- Zn2MgO3 (space group I4/mmm, no. 139), ε_biax = +1.5% in the (001) plane: PET-MAD-S 1.6 (machine-learned potential) ΔE vs. the undeformed cell 3.435 meV/atom, half-trace of the in-plane stress tensor (compression negative) 3.682 GPa
- B3As2Sb (space group Imm2), +1.5% uniaxial strain along [010]: TM ΔE vs. the undeformed cell 2.706 meV/atom, σ_uniaxial (tensile > 0) 3.895 GPa